With r²SCAN, we obtain for Y2AuSi3 (Fddd) a ⟨ε_2^inter⟩ (λ = 800–2500 nm) of 17.1, an average 700–1350 nm optical absorption per particle volume for a small spherical nanoparticle in water of 4.5 μm² per μm³ and an average 400–700 nm optical absorption per particle volume for a small spherical nanoparticle in water of 13.6 μm² per μm³.
With r²SCAN, we obtain for tetragonal PrScGe (I4/mmm) a ⟨ε_2^inter⟩ (λ = 800–2500 nm) of 16.4, an average 700–1350 nm optical absorption per particle volume for a small spherical nanoparticle in water of 4.4 μm² per μm³ and an average 400–700 nm optical absorption per particle volume for a small spherical nanoparticle in water of 15.9 μm² per μm³.
With r²SCAN, we obtain for orthorhombic Sr3Pt2Sn2 (Pbcm) a ⟨ε_2^inter⟩ (λ = 800–2500 nm) of 23.3, an average 700–1350 nm optical absorption per particle volume for a small spherical nanoparticle in water of 5.5 μm² per μm³ and an average 400–700 nm optical absorption per particle volume for a small spherical nanoparticle in water of 23.3 μm² per μm³.
Calculations on MgRh6As4 (P-6m2) with r²SCAN yield a ⟨ε_2^inter⟩ (λ = 800–2500 nm) of 29.7, an average 700–1350 nm optical absorption per particle volume for a small spherical nanoparticle in water of 5.5 μm² per μm³ and an average 400–700 nm optical absorption per particle volume for a small spherical nanoparticle in water of 12.6 μm² per μm³.
Calculations on hexagonal SrIr3Ga2 (P6/mmm) with r²SCAN yield a ⟨ε_2^inter⟩ (λ = 800–2500 nm) of 39.9, an average 700–1350 nm optical absorption per particle volume for a small spherical nanoparticle in water of 3.3 μm² per μm³ and an average 400–700 nm optical absorption per particle volume for a small spherical nanoparticle in water of 24.2 μm² per μm³.
With r²SCAN, we obtain for hexagonal Sr3Pd2Au3 (P-62m) a ⟨ε_2^inter⟩ (λ = 800–2500 nm) of 16.9, an average 700–1350 nm optical absorption per particle volume for a small spherical nanoparticle in water of 10.0 μm² per μm³ and an average 400–700 nm optical absorption per particle volume for a small spherical nanoparticle in water of 24.5 μm² per μm³.
With r²SCAN, we obtain for tetragonal HoNiSb2 (P4/nmm) a ⟨ε_2^inter⟩ (λ = 800–2500 nm) of 38.3, an average 700–1350 nm optical absorption per particle volume for a small spherical nanoparticle in water of 6.1 μm² per μm³ and an average 400–700 nm optical absorption per particle volume for a small spherical nanoparticle in water of 17.6 μm² per μm³.
With r²SCAN, we obtain for orthorhombic ScFeAl (Cmcm) a ⟨ε_2^inter⟩ (λ = 800–2500 nm) of 36.9, an average 700–1350 nm optical absorption per particle volume for a small spherical nanoparticle in water of 5.7 μm² per μm³ and an average 400–700 nm optical absorption per particle volume for a small spherical nanoparticle in water of 20.1 μm² per μm³.
Calculations on Ti3ON (C2/m) with r²SCAN yield a ⟨ε_2^inter⟩ (λ = 800–2500 nm) of 38.4, an average 700–1350 nm optical absorption per particle volume for a small spherical nanoparticle in water of 4.5 μm² per μm³ and an average 400–700 nm optical absorption per particle volume for a small spherical nanoparticle in water of 14.8 μm² per μm³.
With r²SCAN, we obtain for hexagonal HgTi3N2 (P63/mmc) a ⟨ε_2^inter⟩ (λ = 800–2500 nm) of 47.7, an average 700–1350 nm optical absorption per particle volume for a small spherical nanoparticle in water of 4.3 μm² per μm³ and an average 400–700 nm optical absorption per particle volume for a small spherical nanoparticle in water of 17.0 μm² per μm³.
With r²SCAN, we obtain for Ti5Al2C3 MAX phase a ⟨ε_2^inter⟩ (λ = 800–2500 nm) of 24.8, an average 700–1350 nm optical absorption per particle volume for a small spherical nanoparticle in water of 6.18 μm² per μm³ and an average 400–700 nm optical absorption per particle volume for a small spherical nanoparticle in water of 12.3 μm² per μm³.
With r²SCAN, we obtain for Ni6ZnSn (P-6m2) a ⟨ε_2^inter⟩ (λ = 800–2500 nm) of 62.1, an average 700–1350 nm optical absorption per particle volume for a small spherical nanoparticle in water of 3.7 μm² per μm³ and an average 400–700 nm optical absorption per particle volume for a small spherical nanoparticle in water of 20.1 μm² per μm³.